Simulation summary

Mg4Zn (I4/m); r2SCAN meta-GGA; resistivity × MFP, worst axis: 11.5 ×10⁻¹⁶ Ω m²
hexagonal CaPd6Al4 (P-6m2); r2SCAN meta-GGA; resistivity × MFP, worst axis: 21.0 ×10⁻¹⁶ Ω m²
orthorhombic Zr2Au3Zn5 (Cmc2_1); r2SCAN meta-GGA; resistivity × MFP, worst axis: 60.8 ×10⁻¹⁶ Ω m²; degree of transport spin polarisation: -7 %
hexagonal Nb2V3Ir (P6_3/mmc); r2SCAN meta-GGA; resistivity × MFP, worst axis: 21.0 ×10⁻¹⁶ Ω m²
orthorhombic CaMg2Pt (Pnma); r2SCAN meta-GGA; resistivity × MFP, worst axis: 21.4 ×10⁻¹⁶ Ω m²
hexagonal Sc3RuIn3Ge2 (P-62m); r2SCAN meta-GGA; resistivity × MFP, worst axis: 47.0 ×10⁻¹⁶ Ω m²
orthorhombic Ba6Ag5 (Immm); r2SCAN meta-GGA; resistivity × MFP, worst axis: 24.6 ×10⁻¹⁶ Ω m²
monoclinic Nb2Mn3Ga (C2); r2SCAN meta-GGA; resistivity × MFP, worst axis: 29.9 ×10⁻¹⁶ Ω m²